intermetallic GaCu (P3m1) by DFT (PBEsol) => basal-plane ρλ 7.163 10⁻¹⁶ Ω m², bulk resistivity × MFP, c direction 8.502 10⁻¹⁶ Ω m²